Computed values

Crystal & Case & Method & Remark & Result \\
\hline
amorphous InGaZnO4 of low density (5.53 g/cm³) & O atom (bonded to 2 In and 1 Ga; 2.59 Å from the defect) at interstitial H (charge +1; as a hydroxyl; nearest metals In at 2.5 Å, In at 2.6 Å, Ga at 2.9 Å, In at 3.2 Å and In at 3.5 Å) & r²SCAN & such values missed their lab check; a learned potential made the glass & quadrupole coupling C_Q of ¹⁷O 4.56 MHz; field-gradient asymmetry η 0.52 \\
a-Ga-Zn-O (cation ratio Ga:Zn = 1:2) & O atom (bonded to 1 Ga and 3 Zn; 2.76 Å from the defect) at an O vacancy (charge 0; the missing O was bonded to 2 Ga and 2 Zn; nearest metals Ga at 1.5 Å, Zn at 1.5 Å, Ga at 1.9 Å, Zn at 2.9 Å and Ga at 3.5 Å) & r²SCAN & such values missed their lab check; a learned potential made the glass; the sign means little, as η is near 1 & quadrupole coupling C_Q of ¹⁷O -1.37 MHz; field-gradient asymmetry η 0.94 \\
amorphous In-Ga oxide (In:Ga = 1:5) & O atom (bonded to 1 In and 2 Ga; 2.80 Å from the defect) at an O vacancy holding one H (charge -1; as H on metal; the missing O was bonded to 1 In and 2 Ga; nearest metals Ga at 1.7 Å, In at 1.8 Å, Ga at 2.2 Å, Ga at 3.2 Å and Ga at 3.3 Å) & HSE06 on r2SCAN geometries & such values missed their lab check; a learned potential made the glass; metals trap two of the electrons, and in HSE06 such forms are almost never as stable as charge +1 & quadrupole coupling C_Q of ¹⁷O 5.28 MHz \\
amorphous In-Zn oxide (In:Zn = 2:1) & O atom (neighbours In at 2.10 Å (which has 5 O), In at 2.14 Å (5 O), In at 2.19 Å (5 O), In at 2.21 Å (6 O); 3.18 Å from the defect) at an O vacancy holding one H (charge +1; as H on metal; the missing O was bonded to 2 In and 2 Zn; nearest metals Zn at 1.8 Å, Zn at 2.0 Å, In at 2.1 Å, In at 3.0 Å and In at 3.7 Å) & r²SCAN & such values missed their lab check; a learned potential made the glass; includes a lasting rearrangement of the glass & quadrupole coupling C_Q of ¹⁷O 3.14 MHz; field-gradient asymmetry η 0.52 \\
a-In-Ga-O (cation ratio In:Ga = 2:1) & O atom (bonded to 3 In and 1 Ga; to 2 In and 1 Ga without the defect; 2.82 Å from the defect) at an O vacancy holding one H (charge +1; as H on metal; the missing O was bonded to 2 In and 2 Ga; nearest metals In at 1.9 Å, Ga at 2.0 Å, In at 2.1 Å, Ga at 2.9 Å and Ga at 3.6 Å) & HSE06 on r2SCAN geometries & such values missed their lab check; a learned potential made the glass; includes a lasting rearrangement of the glass & quadrupole coupling C_Q of ¹⁷O -3.41 MHz \\
amorphous Ga-Zn oxide (Ga:Zn = 1:1) & O atom (bonded to 2 Ga and 1 Zn; 2.82 Å from the defect) at an O vacancy holding one H (charge +1; as H on metal; the missing O was bonded to 1 Ga and 3 Zn; nearest metals Zn at 2.0 Å, Zn at 2.0 Å, Ga at 2.1 Å, Zn at 2.1 Å and Ga at 3.2 Å) & HSE06 on r2SCAN geometries & such values missed their lab check; a learned potential made the glass & quadrupole coupling C_Q of ¹⁷O 5.63 MHz \\
non-crystalline Ga$_{2}$O$_{3}$ & O atom (bonded to 3 Ga; 3.38 Å from the defect) at interstitial H (charge -1; as H on metal; nearest metals Ga at 1.6 Å, Ga at 1.9 Å, Ga at 2.9 Å, Ga at 3.0 Å and Ga at 3.4 Å) & r²SCAN & such values missed their lab check; a learned potential made the glass; usually not the lowest form at this charge; includes a lasting rearrangement of the glass & quadrupole coupling C_Q of ¹⁷O 6.22 MHz; field-gradient asymmetry η 0.28 \\
a-In-Ga-O (cation ratio In:Ga = 1:1) & O atom (bonded to 1 In and 2 Ga; 3.67 Å from the defect) at an O vacancy with one H 2.6 Å away (charge -1; as H on metal; the missing O was bonded to 2 In and 1 Ga; the metals nearest to the vacant site are Ga at 1.6 Å, In at 1.9 Å, In at 2.0 Å, Ga at 3.6 Å and In at 3.7 Å) & HSE06 on r2SCAN geometries & such values missed their lab check; a learned potential made the glass; metals trap two of the electrons, and in HSE06 such forms are almost never as stable as charge +1 & quadrupole coupling C_Q of ¹⁷O 5.50 MHz \\
amorphous mixed oxide of indium, gallium and zinc in the atomic proportions 3:2:1 & O atom (bonded to 2 In and 2 Zn; 3.79 Å from the defect) at an O vacancy (charge 0; the missing O was bonded to 2 In, 1 Ga and 1 Zn; nearest metals Ga at 1.5 Å, In at 2.1 Å, In at 2.6 Å, Zn at 2.9 Å and Zn at 3.0 Å) & r²SCAN & such values missed their lab check; a learned potential made the glass & quadrupole coupling C_Q of ¹⁷O 2.68 MHz; field-gradient asymmetry η 0.43 \\
a-In-Zn-O (cation ratio In:Zn = 1:5) & O atom (bonded to 1 In and 3 Zn; 2.98 Å from the defect) at an O vacancy holding one H (charge -1; as H on metal; the missing O was bonded to 1 In and 3 Zn; nearest metals Zn at 1.9 Å, Zn at 2.0 Å, Zn at 2.1 Å, In at 2.6 Å and Zn at 3.1 Å) & LAK on r2SCAN geometries & such values missed their lab check; a learned potential made the glass; metals trap two of the electrons, and in HSE06 such forms are almost never as stable as charge +1 & quadrupole coupling C_Q of ¹⁷O -2.06 MHz \\
amorphous Ga-Zn oxide (Ga:Zn = 1:5) & O atom (bonded to 2 Ga and 1 Zn at 1.84 to 1.95 Å), defect-free, quenched sample 5 & HSE06 on r2SCAN geometries & such values missed their lab check; a learned potential made the glass & quadrupole coupling C_Q of ¹⁷O 4.29 MHz \\
a-Ga-Zn-O (cation ratio Ga:Zn = 2:1) & O atom (bonded to 1 Ga and 2 Zn; 3.32 Å from the defect) at an O vacancy (charge +2; the missing O was bonded to 3 Ga; nearest metals Ga at 2.1 Å, Ga at 2.1 Å, Ga at 2.6 Å, Ga at 2.8 Å and Zn at 2.9 Å) & HSE06 on r2SCAN geometries & such values missed their lab check; a learned potential made the glass & quadrupole coupling C_Q of ¹⁷O 3.69 MHz \\
a-Ga-Zn-O (cation ratio Ga:Zn = 5:1) & O atom (bonded to 3 Ga; 3.64 Å from the defect) at an O vacancy holding two H (charge +2; as one H on metal and a hydroxyl; the missing O was bonded to 3 Ga; nearest metals Ga at 1.6 Å, Ga at 2.6 Å, Ga at 3.0 Å, Ga at 3.3 Å and Ga at 3.3 Å) & r²SCAN & such values missed their lab check; a learned potential made the glass & quadrupole coupling C_Q of ¹⁷O 5.68 MHz; field-gradient asymmetry η 0.12 \\
amorphous In-Ga-Zn oxide (In:Ga:Zn = 1:2:1) & O atom (bonded to 2 In and 1 Zn; to 2 In and 2 Ga without the defect; 1.90 Å from the defect) at an O vacancy (charge +2; the missing O was bonded to 1 In and 2 Zn; nearest metals Zn at 2.0 Å, In at 2.0 Å, Zn at 2.1 Å, Ga at 3.5 Å and In at 3.7 Å) & r²SCAN & such values missed their lab check; a learned potential made the glass; includes a lasting rearrangement of the glass & quadrupole coupling C_Q of ¹⁷O 5.69 MHz; field-gradient asymmetry η 0.57 \\
amorphous mixed oxide of indium, gallium and zinc in the atomic proportions 3:1:2 & O atom (bonded to 3 In and 1 Zn; 3.79 Å from the defect) at interstitial H (charge -1; as a hydroxyl; nearest metals Ga at 2.3 Å, In at 2.6 Å, In at 2.8 Å, In at 2.8 Å and Ga at 3.0 Å) & HSE06 on r2SCAN geometries & such values missed their lab check; a learned potential made the glass; it may ionize in a larger cell; metals trap two of the electrons, and in HSE06 such forms are almost never as stable as charge +1 & quadrupole coupling C_Q of ¹⁷O -2.76 MHz \\
a-In-Ga-O (cation ratio In:Ga = 3:1) & O atom (bonded to 1 In and 2 Ga at 1.83 to 2.16 Å), defect-free, quenched sample 7 & HSE06 on r2SCAN geometries & such values missed their lab check; a learned potential made the glass & quadrupole coupling C_Q of ¹⁷O -4.25 MHz \\
amorphous mixed oxide of indium, gallium and zinc in the atomic proportions 2:3:1 & O atom (bonded to 3 In and 1 Ga; 2.59 Å from the defect) at interstitial H (charge -1; as H on metal; nearest metals Ga at 1.9 Å, Ga at 2.0 Å, In at 2.0 Å, Zn at 2.6 Å and In at 3.3 Å) & r²SCAN & such values missed their lab check; a learned potential made the glass; usually not the lowest form at this charge & quadrupole coupling C_Q of ¹⁷O 2.49 MHz; field-gradient asymmetry η 0.49 \\
amorphous In-Ga oxide (In:Ga = 1:2) & O atom (bonded to 1 In and 2 Ga at 1.80 to 2.39 Å), defect-free, quenched sample 6 & r²SCAN & such values missed their lab check; a learned potential made the glass & quadrupole coupling C_Q of ¹⁷O 4.99 MHz; field-gradient asymmetry η 0.46 \\
amorphous mixed oxide of indium, gallium and zinc in the atomic proportions 1:1:4 & O atom (bonded to 4 Zn; 2.82 Å from the defect) at an O vacancy (charge 0; the missing O was bonded to 1 In, 1 Ga and 2 Zn; nearest metals Ga at 1.6 Å, Zn at 1.7 Å, In at 2.1 Å, Zn at 2.6 Å and Ga at 3.3 Å) & r²SCAN & such values missed their lab check; a learned potential made the glass & quadrupole coupling C_Q of ¹⁷O 2.77 MHz; field-gradient asymmetry η 0.84 \\
amorphous mixed oxide of indium, gallium and zinc in the atomic proportions 2:1:1 & O atom (neighbours Ga at 1.87 Å (which has 5 O), In at 2.08 Å (4 O), In at 2.21 Å (5 O); 1.61 Å from the defect) at an O vacancy (charge +2; the missing O was bonded to 2 In, 1 Ga and 1 Zn; nearest metals In at 2.1 Å, Ga at 2.4 Å, In at 2.7 Å, Zn at 2.7 Å and In at 3.5 Å) & HSE06 on r2SCAN geometries & such values missed their lab check; a learned potential made the glass & quadrupole coupling C_Q of ¹⁷O 5.03 MHz; field-gradient asymmetry η 0.56 \\
a-In-Zn-O (cation ratio In:Zn = 5:1) & O atom (bonded to 4 In; 3.39 Å from the defect) at interstitial H (charge -1; as H on metal; nearest metals In at 1.8 Å, In at 1.9 Å, Zn at 2.2 Å, Zn at 3.5 Å and In at 3.5 Å) & HSE06 on r2SCAN geometries & such values missed their lab check; a learned potential made the glass; usually not the lowest form at this charge; the sign means little, as η is near 1 & quadrupole coupling C_Q of ¹⁷O 2.34 MHz \\
amorphous In-Zn oxide (In:Zn = 1:3) & O atom (bonded to 1 In and 3 Zn; 2.95 Å from the defect) at interstitial H (charge -1; as H on metal; nearest metals Zn at 1.6 Å, Zn at 1.7 Å, Zn at 2.7 Å, In at 2.9 Å and Zn at 3.2 Å) & r²SCAN & such values missed their lab check; a learned potential made the glass; usually not the lowest form at this charge; includes a lasting rearrangement of the glass; the sign means little, as η is near 1 & quadrupole coupling C_Q of ¹⁷O 1.64 MHz; field-gradient asymmetry η 0.94 \\
amorphous mixed oxide of indium, gallium and zinc in the atomic proportions 1:4:1 & O atom (bonded to 1 In and 2 Ga; 2.93 Å from the defect) at an O vacancy (charge 0; the missing O was bonded to 1 In, 2 Ga and 1 Zn; nearest metals Ga at 1.5 Å, Zn at 1.7 Å, Ga at 2.3 Å, In at 2.3 Å and Ga at 3.5 Å) & LAK on r2SCAN geometries & such values missed their lab check; a learned potential made the glass & quadrupole coupling C_Q of ¹⁷O 5.34 MHz \\
a-In-Zn-O (cation ratio In:Zn = 1:2) & O atom (bonded to 3 In and 1 Zn; 3.46 Å from the defect) at an O vacancy (charge +2; the missing O was bonded to 2 In and 2 Zn; nearest metals Zn at 2.3 Å, Zn at 2.3 Å, In at 2.7 Å, In at 3.0 Å and Zn at 3.0 Å) & HSE06 on r2SCAN geometries & such values missed their lab check; a learned potential made the glass & quadrupole coupling C_Q of ¹⁷O 1.75 MHz \\
amorphous mixed oxide of indium, gallium and zinc in the atomic proportions 4:1:1 & O atom (bonded to 4 In at 2.03 to 2.58 Å), defect-free, quenched sample 6 & r²SCAN & such values missed their lab check; a learned potential made the glass & quadrupole coupling C_Q of ¹⁷O 2.15 MHz; field-gradient asymmetry η 0.49 \\
amorphous mixed oxide of indium, gallium and zinc in the atomic proportions 1:3:6 & O atom (bonded to 1 In, 1 Ga and 2 Zn; 2.99 Å from the defect) at an O vacancy (charge 0; the missing O was bonded to 1 Ga and 2 Zn; nearest metals Zn at 1.3 Å, Ga at 1.6 Å, Ga at 2.8 Å, Zn at 2.9 Å and Zn at 3.4 Å) & LAK on r2SCAN geometries & such values missed their lab check; a learned potential made the glass & quadrupole coupling C_Q of ¹⁷O 1.56 MHz \\
a-In-Zn-O (cation ratio In:Zn = 1:1) & O atom (bonded to 2 In and 2 Zn at 1.96 to 2.18 Å), defect-free, quenched sample 6 & r²SCAN & such values missed their lab check; a learned potential made the glass & quadrupole coupling C_Q of ¹⁷O 1.97 MHz; field-gradient asymmetry η 0.21 \\
amorphous mixed oxide of indium, gallium and zinc in the atomic proportions 3:1:1 & O atom (bonded to 2 In and 1 Zn; 3.44 Å from the defect) at interstitial H (charge +1; as a hydroxyl; nearest metals Ga at 2.4 Å, In at 2.6 Å, In at 2.7 Å, Zn at 2.8 Å and In at 3.0 Å) & HSE06 on r2SCAN geometries & such values missed their lab check; a learned potential made the glass & quadrupole coupling C_Q of ¹⁷O 5.77 MHz \\
amorphous mixed oxide of indium, gallium and zinc in the atomic proportions 5:1:6 & O atom (bonded to 1 In and 3 Zn at 1.95 to 2.14 Å), defect-free, quenched sample 5 & r²SCAN & such values missed their lab check; a learned potential made the glass & quadrupole coupling C_Q of ¹⁷O -1.90 MHz; field-gradient asymmetry η 0.81 \\
amorphous mixed oxide of indium, gallium and zinc in the atomic proportions 2:1:2 & O atom (bonded to 2 In and 1 Zn; 3.13 Å from the defect) at an O vacancy (charge 0; the missing O was bonded to 1 In, 1 Ga and 1 Zn; nearest metals Ga at 1.7 Å, Zn at 1.8 Å, Zn at 2.6 Å, In at 2.9 Å and Ga at 3.7 Å) & LAK on r2SCAN geometries & such values missed their lab check; a learned potential made the glass & quadrupole coupling C_Q of ¹⁷O 4.75 MHz \\
amorphous mixed oxide of indium, gallium and zinc in the atomic proportions 4:2:3 & O atom (bonded to 3 In; 3.07 Å from the defect) at an O vacancy holding one H (charge -1; as H on metal; the missing O was bonded to 1 In, 1 Ga and 2 Zn; nearest metals Ga at 1.7 Å, Zn at 1.9 Å, Zn at 1.9 Å, In at 2.6 Å and Ga at 3.2 Å) & r²SCAN & such values missed their lab check; a learned potential made the glass; metals trap two of the electrons, and in HSE06 such forms are almost never as stable as charge +1 & quadrupole coupling C_Q of ¹⁷O 5.97 MHz; field-gradient asymmetry η 0.19 \\
amorphous mixed oxide of indium, gallium and zinc in the atomic proportions 1:3:2 & O atom (bonded to 2 Ga and 2 Zn; 3.48 Å from the defect) at interstitial H (charge -1; as a hydroxyl; nearest metals Zn at 2.4 Å, Ga at 2.4 Å, In at 2.7 Å, Zn at 2.8 Å and Zn at 2.8 Å) & r²SCAN & such values missed their lab check; a learned potential made the glass; metals trap two of the electrons, and in HSE06 such forms are almost never as stable as charge +1 & quadrupole coupling C_Q of ¹⁷O 3.02 MHz; field-gradient asymmetry η 0.11 \\